Simulation summary

We ran r2SCAN+rVV10 and r2SCAN on Mg3In2S6 [R3, No. 146] and found that its maximum e_33 over all directions is 0.66 C m⁻², its maximum longitudinal piezoelectric strain coefficient is 15.1 pC/N, its largest shear component of the piezoelectric strain tensor is 20.3 pC/N, its absolute value of the hydrostatic piezoelectric charge coefficient is 0.7 pC/N, its maximum g_33 over all directions is 146 mV m/N and its maximum thickness-mode electromechanical coupling coefficient k_t² is 6.6 %. We ran r2SCAN+U and HSE06 on Mn2Mo3O8 [P6_3mc, No. 186] and found that its maximum e_33 over all directions is 0.31 C m⁻², its maximum longitudinal piezoelectric strain coefficient is 2.3 pC/N, its largest shear component of the piezoelectric strain tensor is 5.3 pC/N, its absolute value of the hydrostatic piezoelectric charge coefficient is 1.3 pC/N, its maximum g_33 over all directions is 20.2 mV m/N and its maximum thickness-mode electromechanical coupling coefficient k_t² is 0.4 %. When silicon dioxide (SiO2) [I-43m, No. 217] is calculated with r²SCAN, the maximum e_33 over all directions is 0.11 C m⁻², the maximum longitudinal piezoelectric strain coefficient is 2.8 pC/N, the largest shear component of the piezoelectric strain tensor is 4.9 pC/N, the absolute value of the hydrostatic piezoelectric charge coefficient is 0.0 pC/N, the maximum g_33 over all directions is 101 mV m/N and the maximum thickness-mode electromechanical coupling coefficient k_t² is 1.0 %. When Ba3Ge6O9N4 [P3, No. 143] is calculated with r²SCAN, the maximum e_33 over all directions is 0.25 C m⁻², the maximum longitudinal piezoelectric strain coefficient is 4.0 pC/N, the largest shear component of the piezoelectric strain tensor is 6.7 pC/N, the absolute value of the hydrostatic piezoelectric charge coefficient is 0.3 pC/N, the maximum g_33 over all directions is 45.6 mV m/N and the maximum thickness-mode electromechanical coupling coefficient k_t² is 0.5 %. We ran r²SCAN on Ba8Bi4O17 [P1, No. 1] and found that its maximum e_33 over all directions is 0.45 C m⁻², its maximum longitudinal piezoelectric strain coefficient is 5.8 pC/N, its largest shear component of the piezoelectric strain tensor is 9.6 pC/N, its absolute value of the hydrostatic piezoelectric charge coefficient is 2.9 pC/N, its maximum g_33 over all directions is 30.1 mV m/N and its maximum thickness-mode electromechanical coupling coefficient k_t² is 1.1 %. We ran r2SCAN and HSE06 on α-cupric nitrate and found that its maximum e_33 over all directions is 0.17 C m⁻², its maximum longitudinal piezoelectric strain coefficient is 4.9 pC/N, its largest shear component of the piezoelectric strain tensor is 8.4 pC/N, its absolute value of the hydrostatic piezoelectric charge coefficient is 5.3 pC/N, its maximum g_33 over all directions is 132 mV m/N and its maximum thickness-mode electromechanical coupling coefficient k_t² is 2.1 %. When CrVAsO6 [P42nm] is calculated with r2SCAN+U and HSE06, the maximum e_33 over all directions is 0.41 C m⁻², the maximum longitudinal piezoelectric strain coefficient is 1.4 pC/N, the largest shear component of the piezoelectric strain tensor is 3.3 pC/N, the absolute value of the hydrostatic piezoelectric charge coefficient is 0.2 pC/N, the maximum g_33 over all directions is 9.6 mV m/N and the maximum thickness-mode electromechanical coupling coefficient k_t² is 0.2 %. We ran r²SCAN on wurtzite-derived zinc titanium nitride and found that its maximum e_33 over all directions is 0.89 C m⁻², its maximum longitudinal piezoelectric strain coefficient is 7.0 pC/N, its largest shear component of the piezoelectric strain tensor is 7.7 pC/N, its absolute value of the hydrostatic piezoelectric charge coefficient is 1.3 pC/N, its maximum g_33 over all directions is 45.4 mV m/N and its maximum thickness-mode electromechanical coupling coefficient k_t² is 2.3 %.